Task: estimate the HSE06@PBE result for KCa4AsO3 (space group P-6m2, no. 187) (-2% biaxial strain in the (10-10) plane).
Answer: calculated minimum direct band gap 2.283 eV

Task: estimate the DFT (LDA) result for Ge2SiN4 (space group Cc, no. 9) (+3% biaxial strain in the (100) plane).
Answer: electron effective mass m* 0.29 m₀

Q: What does optB88-vdW give for ReSSe (space group R3m, no. 160)?
A: The N(E) within ~0.2 eV of E_F is 0.939 states/eV per atom and the mean Fermi velocity ⟨v_F⟩ is 2.531 10⁵ m/s.

Task: estimate the DFT-PBE result for Sc2InAlN4 (space group Cm, no. 8) (at 5 GPa).
Answer: hole effective mass (harmonic mean over directions) 0.517 m₀

Q: What does Stillinger-Weber (force field) give for a 2D sheet of ordered W0.5Mo0.5Te2 (-1% biaxial strain in its plane)?
A: The strain energy is 2.490 meV/atom and the mean in-plane stress (σ_xx + σ_yy)/2 (negative in compression) is -1.099 N/m.

Q: What does DFT-PBE give for ordered Zn0.875Mg0.125 (space group P-6m2, no. 187)?
A: The calculated band gap E_g is 0.00 eV.

Q: What does DFT (LDA) give for Ge2Ga2Se5 (space group P-3m1) (remark: doubtful: it includes the strain energy of another functional's geometry)?
A: The ΔH_f is -0.34 eV/atom.

Q: What does DFT-PBE give for Bi2WO6 (space group Aea2)?
A: The calculated minimum direct band gap is 1.761 eV.

Task: estimate the DFT-PBEsol result for a 2D sheet of HfVSe4 (+0.5% uniaxial strain along a shortest lattice vector).
Answer: in-plane lateral strain -0.092 %

Q: What does HSE06@PBE give for defect chalcopyrite zinc indium telluride (-0.8% biaxial strain in the (001) plane)?
A: The calculated minimum direct band gap is 1.432 eV.
As measured, unstrained ZnIn2Te4 (I-4) has a smallest direct gap of 1.87 eV (reflectivity).

Task: estimate the AM05 result for CuAu-ordered Ga0.5In0.5Sb.
Answer: lowest Γ-point phonon frequency excluding acoustic modes (imaginary reported as negative) 44.67 1/cm

Task: estimate the DFT-PBE result for CaZn2Ga2 (space group P4/nmm, no. 129) (on the lattice of BaZn2Ga2).
Answer: average nearest-neighbor distance 2.805 Å and average distance from the Ca site to its 16 nearest neighbors 3.516 Å